Calculated properties

At the HSE level, a neutral As-on-P antisite (AsP) (site 2 of 4) in Ga7AlP4As4 (space group R3m, No. 160) (48 atoms per supercell) shows a calculated largest energy gap near the Fermi level of 1.972 eV and a calculated energy separation between the highest filled and lowest empty states of 1.972 eV.